Simulation summary

N₅TaTi₄ (Immm) by SevenNet-0 (machine-learned potential) -> K0 300 GPa
HfO₆PbTi₂ (P4/mmm) by WC (remark: doubtful: it includes the strain energy of another functional's geometry) -> formation energy from the elements -2.64 eV/atom
Fe (elemental iron) (I4/mmm) by LDA (remark: doubtful) -> density of states within about 0.4 eV of the Fermi energy 1.590 states/eV per atom, max. atomic spin moment ms 0.000 μB; vs experiment: Fe (γ (fcc)): ordered moment = 0.7 μB (for Fe, precipitates in fcc copper, 1.5-4.6 K, neutron diffraction)
Fe₂PtRu (P4/mmm), on the lattice of RuFe2Ni by PBE -> computed band gap 0.00 eV